First-principles data

r²SCAN predicts that GaAs (space group F$\bar{4}$3m) ((111) biaxial tension, equal in-plane strains, zero out-of-plane normal stress) has a perpendicular strain ε$_{⊥}$ at an in-plane biaxial strain of 0.8% of -0.3 %, a perpendicular strain ε$_{⊥}$ at an in-plane biaxial strain of 2% of -0.8 %, a perpendicular strain ε$_{⊥}$ at an in-plane biaxial strain of 4% of -1.5 %, a perpendicular strain ε$_{⊥}$ at an in-plane biaxial strain of 6% of -2.2 %, a perpendicular strain ε$_{⊥}$ at an in-plane biaxial strain of 8% of -2.9 % and a perpendicular strain ε$_{⊥}$ at an in-plane biaxial strain of 10% of -3.5 %.